Simulation summary

vanadium disilicide (P6₂22), vacancies created by randomly removing Si atoms, concentration 5% on the silicon sublattice, 3.2 per 100 sites overall; PBEsol; shortest V–V distance: 2.97 Å; minimum V–Si nearest-neighbor distance: 2.42 Å; shortest Si–Si distance: 2.39 Å
α-gallium, at the r2SCAN equilibrium geometry, lattice constants ordered a < c < b; r2SCAN+SOC + Boltzmann transport with a constant mean free path (remark: not checked against measurements); transverse ordinary magnetoresistance Δρ/ρ0 (three-axis mean, B × mean free path = 100 T·nm): 4.8 %; transverse ordinary magnetoresistance Δρ/ρ0 (three-axis mean, B × mean free path = 1000 T·nm): 77 %; ordinary (orbital) longitudinal magnetoresistance averaged over three axes at a field–mean-free-path product of 100 T nm: 1.7 %; ordinary (orbital) longitudinal magnetoresistance averaged over three axes at a field–mean-free-path product of 1000 T nm: 28 %